Computed values

Sr2Sn in Pnma | r2SCAN+rVV10 | calculated VBM–CBM gap 0.4 eV